Simulation summary

Crystal & Space group & Theory & Volume [Å³/atom] \\
\hline
orthorhombic K4SiGeSb4 & I222 & SCAN+rVV10 & 36.0 \\